DFT results

TaNbTe$_8$ [P422, no. 89] was studied in PBE (remark: doubtful: the cell and its end members may not have kept one structure), where its alloy formation enthalpy from the P4/mcc parent compounds NbTe$_4$ and TaTe$_4$ equals -1.303 meV/atom.